Computed values

We ran DD-r2SCAN on substitutional Ag in Si (net spin 2 μB at charge +1 and 1 μB at charge 0) (remark: the spin is unsure; such values missed their lab check) and found that its emission linewidth at 0 K for electron capture by the +1 charge state is 0.09 eV and its emission bandwidth at 0 K for hole capture by a center of charge 0 is 0.05 eV.

We ran HSE06 on the vacancy–Ge complex (V_N–Ge_Si) in β-Si3N4 [P6_3/m] (on the N site with 3 Si neighbours at a mean 1.73 Å, net spin 0 μB at charge +1 and 1 μB at charge 0, in a metastable form at charge +1) (remark: such values missed their lab check) and found that its emission linewidth at 0 K for electron capture by the +1 charge state is 0.55 eV and its emission bandwidth at 0 K for hole capture by a center of charge 0 is 0.55 eV.

We ran r2SCAN on a W substitutional on Hf in baddeleyite-type HfO2 (net spin 0 μB at charge +2 and 1 μB at charge +1) (remark: the host also self-traps holes; such values missed their lab check) and found that its emission bandwidth at 0 K for hole capture by a center of charge +1 is 0.51 eV.

We ran HISS on an Ir substitutional on Ga in GaN (net spin 0 μB at charge +2 and 1 μB at charge +1) (remark: such values missed their lab check) and found that its emission linewidth at 0 K for electron capture by the +2 charge state is 0.46 eV and its emission bandwidth at 0 K for hole capture by a center of charge +1 is 0.44 eV.

When Os on Si's site in 4H-SiC [P63mc] (on the hexagonal site of Si, net spin 0 μB at charge 0 and 1 μB at charge -1) is calculated with HSE06 (remark: such values missed their lab check), the emission bandwidth at 0 K for hole capture by a center of charge -1 is 0.37 eV.

We ran HSE06 on a Ge substitutional on Zr in monoclinic ZrO2 [P2_1/c] (net spin 0 μB at charge 0 and 1 μB at charge -1) (remark: one charge is never the lowest (negative U); the host also self-traps holes; such values missed their lab check) and found that its emission bandwidth at 0 K for hole capture by a center of charge -1 is 0.49 eV.

We ran DD-r2SCAN on a vacancy of O next to a vacancy of O in β-Ga2O3 [C2/m] (on the O site with 3 Ga neighbours at a mean 1.87 Å and the O site with 3 Ga neighbours at a mean 1.87 Å, net spin 1 μB at charge +1 and 0 μB at charge 0, in a metastable form at charge +1) (remark: one charge is never the lowest (negative U); the host also self-traps holes; such values missed their lab check) and found that its emission bandwidth at 0 K for hole capture by a center of charge 0 is 0.52 eV.

We ran HISS on interstitial C in wurtzite AlN [P63mc] (net spin 1 μB at charge -1 and 0 μB at charge -2, in a metastable form at charge -1) (remark: such values missed their lab check) and found that its emission bandwidth at 0 K for hole capture by a center of charge -2 is 0.64 eV.